Within r2SCAN+rVV10, the Rh_Ge defect in cristobalite-like germanium(IV) selenide (space group I-42d) is found to have a distance from the Rh atom to its nearest neighbour, Se (charge +1) of 2.33 Å, a displacement of the Rh atom from the lattice site (charge +1) of 0.02 Å, a distance from the Rh atom to its nearest neighbour, Se (charge 0) of 2.35 Å, a displacement of the Rh atom from the lattice site (charge 0) of 0.24 Å, a distance from the Rh atom to its nearest neighbour, Se (charge -3) of 2.40 Å and a displacement of the Rh atom from the lattice site (charge -3) of 0.58 Å.
Within r2SCAN, the Rh_Mg defect in MgZn7Se8 (space group F-43m) (an ordered alloy) is found to have a distance from the Rh atom to its nearest neighbour, Se (charge -1) of 2.49 Å and a displacement of the Rh atom from the lattice site (charge -1) of 0.22 Å.